Calculated properties

Hf2 K1 N3 (space group No. 164) / evGW0@PBEsol / calculated E_g^dir 3.510 eV
Li2ClI (space group I-42d), -3% biaxial strain in the (001) plane / r²SCAN / lowest ω_opt(Γ) (< 0 if imaginary) 56.22 1/cm / mean clamped-ion dielectric constant 2.846 / directionally averaged long-wavelength refractive index 1.687 / double refraction (n_e − n_o) 0.012
As3 Ga2 In4 P3 (space group No. 156), pressure: 1 GPa / HSE / calculated E_g^dir 0.845 eV
Cl1 F2 Rb1 (space group No. 166) / rSCAN (remark: doubtful: it includes the strain energy of another functional's geometry) / formation energy from the elements -1.79 eV/atom